Calculated properties

With r²SCAN+D3(BJ), we obtain for ZrV2Te6 (space group C2/m) a lattice parameter along the a axis of 14.69 Å, a unit cell dimension b of 3.744 Å, a length of lattice vector c of 9.335 Å, a crystallographic density D_x of 6.477 g/cm³, an avg. NN distance r_NN of 2.742 Å and an angle between the a and c axes of the conventional cell of 106.8 degrees. Calculations on N substituting for C (site 3 of 7) in 21R-SiC (space group R3m) (14.3% N) with DFT-r2SCAN yield a lattice parameter along the a axis of 3.071 Å, a length of lattice vector c of 52.46 Å, a mean distance between the dopant and its 4 nearest neighbours of 1.892 Å and a change in cell volume per atom of -1.212 %.